r²SCAN run on amorphous indium gallium zinc oxide with an atomic ratio of In:Ga:Zn = 2:1:2, O atom (bonded to 1 In, 1 Ga and 2 Zn; to 1 Ga and 2 Zn without the defect; 3.94 Å from the defect) at interstitial H (charge -1; as H on metal; nearest metals Zn at 1.7 Å, Ga at 2.0 Å, Zn at 2.0 Å, Ga at 3.1 Å and Zn at 3.2 Å) (remark: such values missed their lab check; a learned potential made the glass; usually not the lowest form at this charge) finished: C_Q(¹⁷O) = 1.67 MHz, electric field gradient asymmetry parameter = 0.43
LAK on r2SCAN geometries run on In-Zn-O in the amorphous phase (In:Zn at. ratio 1:1), O atom (bonded to 1 In and 2 Zn; 2.95 Å from the defect) at interstitial H (charge -1; as H on metal; nearest metals Zn at 1.6 Å, In at 2.0 Å, Zn at 2.4 Å, Zn at 2.7 Å and Zn at 3.1 Å) (remark: such values missed their lab check; a learned potential made the glass; usually not the lowest form at this charge; includes a lasting rearrangement of the glass) finished: C_Q(¹⁷O) = -4.04 MHz
HSE06 on r2SCAN geometries run on amorphous indium gallium zinc oxide with an atomic ratio of In:Ga:Zn = 1:4:1, O atom (bonded to 1 In, 2 Ga and 1 Zn; 3.32 Å from the defect) at an O vacancy holding one H (charge -1; as H on metal; the missing O was bonded to 1 In and 2 Ga; nearest metals In at 1.7 Å, Ga at 1.9 Å, Ga at 1.9 Å, Ga at 3.2 Å and Ga at 3.6 Å) (remark: such values missed their lab check; a learned potential made the glass; metals trap two of the electrons, and in HSE06 such forms are almost never as stable as charge +1) finished: C_Q(¹⁷O) = -3.31 MHz
LAK on r2SCAN geometries run on In-Zn-O in the amorphous phase (In:Zn at. ratio 2:1), O atom (bonded to 4 In at 2.13 to 2.28 Å), pristine, quenched model 5 (remark: such values missed their lab check; a learned potential made the glass) finished: C_Q(¹⁷O) = 2.29 MHz
HSE06 on r2SCAN geometries run on amorphous indium gallium zinc oxide with an atomic ratio of In:Ga:Zn = 2:1:3, O atom (bonded to 2 In, 1 Ga and 1 Zn; 3.82 Å from the defect) at an O vacancy holding one H (charge -1; as H on metal; the missing O was bonded to 3 In; nearest metals In at 2.1 Å, In at 2.6 Å, In at 2.6 Å, Ga at 2.6 Å and Ga at 3.1 Å) (remark: such values missed their lab check; a learned potential made the glass; the structure isn't a minimum in HSE06; it may ionize in a larger cell; metals trap two of the electrons, and in HSE06 such forms are almost never as stable as charge +1) finished: C_Q(¹⁷O) = 1.80 MHz
HSE06 on r2SCAN geometries run on amorphous indium gallium zinc oxide with an atomic ratio of In:Ga:Zn = 1:2:1, O atom (bonded to 1 In, 1 Ga and 1 Zn; 3.93 Å from the defect) at an O vacancy holding two H (charge +2; as one H on metal and a hydroxyl; the missing O was bonded to 2 In, 1 Ga and 1 Zn; nearest metals Zn at 2.0 Å, In at 2.2 Å, In at 2.3 Å, Ga at 2.5 Å and In at 3.4 Å) (remark: such values missed their lab check; a learned potential made the glass) finished: C_Q(¹⁷O) = 5.45 MHz
LAK on r2SCAN geometries run on In-Zn-O in the amorphous phase (In:Zn at. ratio 1:2), O atom (bonded to 4 Zn at 1.95 to 2.06 Å), pristine, quenched model 5 (remark: such values missed their lab check; a learned potential made the glass) finished: C_Q(¹⁷O) = -2.00 MHz
r2SCAN with semicore states run on amorphous indium gallium zinc oxide with an atomic ratio of In:Ga:Zn = 5:1:6, O atom (bonded to 2 In and 2 Zn at 2.08 to 2.16 Å), pristine, quenched model 7 (remark: such values missed their lab check; a learned potential made the glass) finished: C_Q(¹⁷O) = 2.66 MHz